CuCd<sub>3</sub>Os<sub>4</sub>O<sub>14</sub> (C2, monoclinic)
functional: r2SCAN+U
volume: 11.8 Å³/atom

Ni<sub>2</sub>Pd<sub>6</sub>H (Fm-3m, cubic)
functional: r2SCAN meta-GGA
magnetic moment: 0.43 μB/atom

SnC (P-3m1)
functional: r2SCAN+rVV10
volume: 23.2 Å³/atom

monoclinic BiIrCo2 (C2/m)
functional: r2SCAN+rVV10
remark: the magnetic order is undecided
largest atomic moment: 2.12 μB
magnetisation: 0.71 T
size of the spin polarisation at Fermi level: 36 %
lead of parallel spins over the best other order: 0.0 meV per magnetic atom

Zn<sub>3</sub>AlCrN<sub>4</sub> (P2<sub>1</sub>/c, monoclinic)
functional: r2SCAN+rVV10
volume: 10.6 Å³/atom

lanthanum monofluoride (LaF) (P321, trigonal)
functional: r2SCAN+rVV10
remark: the magnetic order is undecided
largest atomic moment: 0.06 μB
magnetisation: 0.01 T
size of the spin polarisation at Fermi level: 2 %

ZrTa<sub>2</sub>Zn (Pmma, orthorhombic)
functional: r2SCAN meta-GGA
volume: 18.2 Å³/atom

BaCu<sub>2</sub>(BO<sub>3</sub>)<sub>2</sub> (I-42m, tetragonal)
functional: r2SCAN+U
volume: 13.7 Å³/atom